{"formula": "IrCoCuAl", "case": "(110) film, about 8 Å thick", "xc": "DFT (LDA)", "density of states within about 0.2 eV of the Fermi energy [states/eV per atom]": 1.133, "electron spin polarization in an energy window around E_F [%]": -58.55, "largest atomic spin magnetic moment [Bohr magnetons]": 1.329}
{"formula": "TaNbInC", "sg": "P-6m2", "case": "(11-20) surface, 7.9 Å film", "xc": "HISS", "density of states within about 0.2 eV of the Fermi energy [states/eV per atom]": 0.478}
{"formula": "Hf₄NiSn(101) surface", "sg": "No. 124", "case": "8.4-Å-thick slab", "xc": "DFT-r2SCAN", "density of states within about 0.2 eV of the Fermi energy [states/eV per atom]": 1.045}
{"formula": "Hf₅C₄N(100) surface", "sg": "No. 12", "case": "18.7-Å-thick slab", "xc": "BEEF-vdW", "density of states within about 0.2 eV of the Fermi energy [states/eV per atom]": 0.297}
{"formula": "CaTaN₂(101̄0) surface", "sg": "No. 166", "case": "4.5-Å-thick slab", "xc": "TASK", "density of states within about 0.2 eV of the Fermi energy [states/eV per atom]": 0.304}
{"formula": "Ti₄Al₅(110) surface", "sg": "No. 139", "case": "18.3-Å-thick slab", "xc": "DFT-HSE06", "density of states within about 0.2 eV of the Fermi energy [states/eV per atom]": 0.569}
{"formula": "Ti₃In₂(101̄1) surface", "sg": "No. 166", "case": "3.9-Å-thick slab", "xc": "DFT-r2SCAN", "density of states within about 0.2 eV of the Fermi energy [states/eV per atom]": 0.632, "electron spin polarization in an energy window around E_F [%]": -29.21, "largest atomic spin magnetic moment [Bohr magnetons]": 1.037}
{"formula": "SrRuNiSi₂(100) surface", "sg": "No. 119", "case": "8.0-Å-thick slab", "xc": "DFT-r2SCAN", "density of states within about 0.2 eV of the Fermi energy [states/eV per atom]": 0.348}
{"formula": "Pt2AgB", "sg": "P21/m", "xc": "r2SCAN+SOC", "density of states within about 0.2 eV of the Fermi energy [states/eV per atom]": 0.248}
{"formula": "PtAl₂ (platinum dialuminide)", "case": "(311)-oriented film, around 7 angstroms thick, outermost aluminum swapped out for indium", "xc": "HISS", "density of states within about 0.2 eV of the Fermi energy [states/eV per atom]": 0.420}
{"formula": "TiMo₂", "sg": "No. 139", "xc": "DFT (LDA)", "density of states within about 0.2 eV of the Fermi energy [states/eV per atom]": 0.792, "mean magnitude of the group velocity on the Fermi surface [10⁵ m/s]": 4.846}
{"formula": "Ta₃Mo₄(101̄1) surface", "sg": "No. 166", "case": "11.4-Å-thick slab", "xc": "DFT-PBEsol", "density of states within about 0.2 eV of the Fermi energy [states/eV per atom]": 0.780}